{"formula": "Cu(110) slab, initially bare, with F surface coverage of 1.4 atoms per square nanometre", "case": "0.72 nm² surface cell", "xc": "r2SCAN+rVV10", "remark": "from a provisional projection", "baseline mean ICOHP per surviving Cu–Cu back bond, prior to modification, surface Cu that goes on to bond 1 added F [eV]": -0.93, "⟨ICOHP⟩ of intact Cu–Cu backbonds, after modification, surface Cu with 1 added F [eV]": -0.83}